compound; space group; case; theory; remark; result
CuNiO2; P-4m2; -; PBEsol; -; density of states within about 0.2 eV of the Fermi energy 0.622 states/eV per atom
matlockite (PbFCl); P4/nmm; under 1 GPa; PBE; doubtful; directionally averaged hole effective mass (harmonic mean) 1.522 mₑ
BaSe; P6_3/mmc; P = 0.5 GPa, initial space group P63/mmc; PBEsol; doubtful: it includes the strain energy of another functional's geometry; enthalpy difference with respect to the B1 phase 55.90 meV/atom
RbSn2PCl6; P4/mmm; +2.4% biaxial strain in the (100) plane; PBEsol; -; volume per atom 31.5 Å³ per atom
NbSi3C2Ge2; P3m1; under 2 GPa; PBEsol; -; "unit cell dimension a 3.028 Å; c 28.49 Å; ρ 5.087 g cm⁻³; mean NN distance 2.126 Å; shortest bond length from Si to its first coordination sphere 1.830 Å; (V − V_0)/V_0 -1.448 %"
Ba2ScTaO6; P4/mmm; -; PBEsol; doubtful; conduction-band effective mass 0.43 mₑ
In3PAs2; P3m1; +2% uniaxial strain parallel to [0001]; GFN1-xTB (tight binding); -; volume per atom 27.7 Å³ per atom
Mo2S2SeTe; P3m1; -; rev-vdW-DF2; -; volume per atom 20.2 Å³ per atom
Li4SrSe2I2; P4/mmm; -; PBE; -; conduction-band effective mass 0.56 mₑ
KLaHf2S6; P4/mmm; -; MACE-MPA-0 (machine-learned potential); doubtful: the cell is unstable against strain in DFT; "elastic stiffness coefficient c44 21.39 GPa; Poisson's ratio (Voigt–Reuss–Hill average) 0.293; polycrystalline longitudinal sound velocity 4.664 km s⁻¹; transverse sound velocity v_t of the polycrystalline aggregate 2.524 km s⁻¹; Debye characteristic temperature from elastic data 290.0 K"
DyAuGe; P6_3mc; -; PBEsol; -; magnetic moment per atom 1.59 μB/atom
AlN; -; free-standing 2D crystal, +1.6% uniaxial strain along the shortest lattice vector; PET-OMAD-S (machine-learned potential); -; "energy difference ΔE with respect to the unstrained lattice 3.347 meV/atom; uniaxial stress as force per unit width (positive for tension) 1.616 N/m"